Computed values

MgO in Fm-3m, cubic, Hg-on-Mg substitution (Hg_Mg), charge +1, spin 1/2, about D4h symmetry, nucleus: Hg with 6 O at 2.17 to 2.29 Å, part of the defect and with the most spin; hybrid DFT (HSE06) (remark: the isotropic part lacks core polarization); Hg-199 hyperfine principal value with the smallest modulus -1742 MHz; intermediate-magnitude principal value of the ¹⁹⁹Hg hyperfine tensor -1742 MHz; principal ¹⁹⁹Hg hyperfine coupling largest in magnitude -2155 MHz